{"formula": "Bi₂GaIn", "sg": "P4/mmm, tetragonal", "case": "(001) in-plane biaxial strain of +4.5%", "xc": "LDA", "density of states within about 0.2 eV of the Fermi level [states/eV per atom]": 0.502, "energy relative to the unstrained cell [meV/atom]": 19.51, "mean in-plane stress, positive in tension [GPa]": 2.390}
{"formula": "ZnZr₃", "sg": "Pmm2, orthorhombic", "xc": "PBE", "density of states within about 0.2 eV of the Fermi level [states/eV per atom]": 1.077}
{"formula": "rocksalt yttrium monoantimonide", "case": "keeping the YBi lattice", "xc": "PBE", "density of states within about 0.2 eV of the Fermi level [states/eV per atom]": 0.140, "shear modulus (Hill average) [GPa]": 31.70, "Young's modulus (Hill average) [GPa]": 77.95, "elastic constant C11 [GPa]": 112.7, "elastic constant C12 [GPa]": 15.73, "elastic constant C44 [GPa]": 23.70}
{"formula": "Cu₂Ge₂La", "sg": "I4/mmm, tetragonal", "xc": "PBE", "density of states within about 0.2 eV of the Fermi level [states/eV per atom]": 0.286}